Simulation summary

Compound; Symmetry; Case; Theory; Remark; Overall reaction energy per atom removed [eV]
(-111) crystal plane of beta-phase ZrF4, as a surface; -; reaction Zr* + 4 F* + Zn(C2H5)2(g) → Zr vacancy + ZrF3(C2H5)(g) + ZnF(C2H5)(g) at a top Zr atom (originally bonded to 6 F), A = 1.80 nm² per surface cell; RPBE//r²SCAN+rVV10; r2SCAN+rVV10 missed its lab check on which materials etch; 1.66
CoCl2(s); R-3m; etch reaction CoCl2(s) + en(g) → CoCl2(en)(g) (en = ethylenediamine); HSE06-D3(BJ)//r²SCAN+rVV10; only r2SCAN+rVV10 has a lab check's verdict; 0.20
α-AlF3(01-12) decorated with a single added AlF3 unit; -; reaction Al* + 3 F* + H(Me2amd)(g) → AlF2(Me2amd)(g) + HF(g) (Me2amd = N,N'-dimethylacetamidinate) at the added Al atom (originally bonded to 5 F), A = 1.92 nm² per surface cell; rev-vdW-DF2//r²SCAN+rVV10; r2SCAN+rVV10 missed its lab check on which materials etch; 2.49
amorphous HfO2 (6.7 F nm⁻²); -; reaction Hf* + 4 F* + 4 CH4(g) → Hf vacancy + Hf(CH3)4(g) + 4 HF(g) at a top Hf atom (originally bonded to 5 F and 1 O), A = 1.19 nm² per surface cell; ωB97M-V//r²SCAN+rVV10; "r2SCAN+rVV10 missed its lab check on which materials etch; one patch of a glass that a learned potential made; the surface is metastable, as it has a lower form"; 14.07
GaF3(s); R-3c; etch reaction GaF3(s) + 2 H(Me2amd)(g) → GaF(Me2amd)2(g) + 2 HF(g) (Me2amd = N,N'-dimethylacetamidinate); ωB97M-V//r²SCAN+rVV10; only r2SCAN+rVV10 has a lab check's verdict; 2.30
SnF4 (001); -; reaction Sn* + 4 F* + 2 Ga(NMe2)3(g) → Sn vacancy + SnF2(NMe2)2(g) + 2 GaF(NMe2)2(g) at a top Sn atom (originally bonded to 6 F), A = 1.65 nm² per surface cell; ωB97M-V//r²SCAN+rVV10; r2SCAN+rVV10 missed its lab check on which materials etch; 3.63
HfF4 (100); -; reaction Hf* + 4 F* + HBr(g) → Hf vacancy + HfF3Br(g) + HF(g) at a top Hf atom (originally bonded to 6 F), A = 1.52 nm² per surface cell; rev-vdW-DF2//r²SCAN+rVV10; r2SCAN+rVV10 missed its lab check on which materials etch; 2.91
MgCl2(s); R-3m; etch reaction MgCl2(s) + H2(g) → MgHCl(g) + HCl(g); HSE06-D3(BJ)//r²SCAN+rVV10; only r2SCAN+rVV10 has a lab check's verdict; 4.56
ZnF2(s); P42/mnm; etch reaction ZnF2(s) + 2 Hhfac(g) → Zn(hfac)2(g) + 2 HF(g); ωB97M-V//r²SCAN+rVV10; "only r2SCAN+rVV10 has a lab check's verdict; a structure isn't fully relaxed"; 1.40
clean (111) surface of bixbyite In2O3; -; reaction In* + 3 H(Me2amd)(g) → In vacancy holding 3 H + In(Me2amd)3(g) (Me2amd = N,N'-dimethylacetamidinate) at a top In atom (originally bonded to 5 O), A = 1.78 nm² per surface cell; r²SCAN+rVV10; this method missed its lab check on which materials etch; -0.04
fluorinated α-Al2O3(0001), with 10.2 F per nm²; -; reaction Al* + 3 F* + 2 NH3(g) → Al vacancy + AlF3(NH3)2(g) at a top Al atom (originally bonded to 3 F and 3 O), in a rebuilt form of the surface, 1.37 nm² cell; r²SCAN+rVV10; "not checked against measurements; the starting site has a lower form; the surface has many rebuilt forms, and lower ones may exist"; 1.88
NiCl2(s); R-3m; etch reaction NiCl2(s) + C2H6(g) → NiCl(C2H5)(g) + HCl(g); rev-vdW-DF2//r²SCAN+rVV10; "only r2SCAN+rVV10 has a lab check's verdict; another spin state is close in energy"; 3.10
LiF (100); -; reaction Li* + F* + 2 PMe3(g) → Li vacancy + LiF(PMe3)2(g) at a top Li atom (originally bonded to 5 F), A = 1.18 nm² per surface cell; HSE06-D3(BJ)//r²SCAN+rVV10; not checked against measurements; 2.79
F-terminated β-Ga2O3(010) (11.6 F/nm²); -; reaction Ga* + 3 F* + 2 CH3SH(g) → Ga vacancy + GaF(SCH3)2(g) + 2 HF(g) at a top Ga atom (originally bonded to 3 F and 2 O), A = 1.37 nm² per surface cell; r²SCAN+rVV10; "this method missed its lab check on which materials etch; the surface is metastable, as it has a lower form"; 4.54
Cu(111) with an adatom; -; reaction Cu* + HCl(g) + CNCH3(g) → CuCl(CNCH3)(g) + 0.5 H2(g) at the added Cu atom (originally bonded to 3 Cu), A = 1.37 nm² per surface cell; r²SCAN+rVV10; not checked against measurements; -1.25
PdCl2(s); Pnnm; etch reaction PdCl2(s) + 2 CO(g) → PdCl2(CO)2(g); rev-vdW-DF2//r²SCAN+rVV10; only r2SCAN+rVV10 has a lab check's verdict; -0.51